First-principles data

When Ir thermal ALD (CpIr(C2H4)2/purge/CH₃CH₂I/purge/H₂/purge) on Ir(111) (doses: 10 Pa for 2 s then 100 Pa for 10 s then 100 Pa for 10 s, with 5 s purges) is calculated with a mean-field microkinetic model on r2SCAN+rVV10//rev-vdW-DF2 (worse than guessing on published processes) (remark: this model missed its lab check; the model has no sink for the precursor's carbon, so any that stays limits growth; self-limited growth), the net Ir deposition per ALD cycle at 300 °C is 1.0 atoms/nm² and the net Ir deposition per ALD cycle at 400 °C is 2.0 atoms/nm².